DFT results

At the r2SCAN meta-GGA level, orthorhombic HfAg3 in Pmmn shows a volumetric mass density of 11.63 g/cm³, an E_hull (compound itself excluded from the hull) of 82 meV per atom, an E_coh per atom of 3.72 eV per atom and a DOS at the Fermi level of 0.51 per eV per atom.